InSi9C10 (space group Pm, no. 6), dopants close together; PBE; d_min(In–In): 3.119 Å
zirconium nitride chloride (space group R-3m, no. 166), 2D form, 2 layers thick; PBE+D3(BJ); electron affinity (EA): 4.8 eV
AuLaO2 (space group P63/mmc, no. 194), La-site Pb, 1 out of 8; PBEsol (remark: doubtful: the moment doesn't fit the electron count, so bands are partly filled on this k-mesh); total spin magnetic moment of the cell: 0.775 μB; maximum local spin moment: 0.106 μB
chalcopyrite silver gallium selenide, (110) face, 8.4 Å thick film; HSE06@PBE; ionization potential: 6.4 eV